## bare Mo(110) surface, surface Mo atom (bonded to 10 Mo, and to Cl and Ta of the adsorbate; 0.1 Å above the adsorbate-free surface's top heavy atom; one of 2 alike) beside the adsorbed product of the step TaCl5 → TaCl4* + Cl*, coverage 0.89 per nm²
r2SCAN ΔSCF on r2SCAN+rVV10 geometries results
remark: its lab check passed, but had no case like this; the product may have lower forms
Mo 3d5/2 core-level binding energy relative to EF (calibrated against one experimental peak): 227.87 eV
ΔBE(Mo 3d5/2) vs. the substrate peak: -0.03 eV
Mo 3d5/2 core-level shift excluding final-state screening, relative to the same line of the substrate: 0.12 eV
final-state component of the Mo 3d5/2 CLS (referenced to the substrate line): -0.15 eV